First-principles data

INT1 of H₂O₂ oxidation of the Si-Sn bond in the SiGeSn cluster model SiH₂(OH)-SnH₃ in water (3 further explicit waters, etchant at 1 mol/L, multistep oxidation; at this point: adduct) was studied in B3LYP-D4/C-PCM, where its Si–Sn_LG distance (LG: leaving group) equals 2.637 Å.